Calculated properties

At the RS-DDH level, NaAg$_{2}$InCl$_{6}$ (sodium silver indium chloride) (R3) shows a computed smallest direct gap of 4.498 eV.
At the HSE06+D3(BJ) level, CdSnS3 (R-3) shows a computed smallest direct gap of 1.923 eV and a hole effective mass (harmonic mean over directions) of 0.731 m0.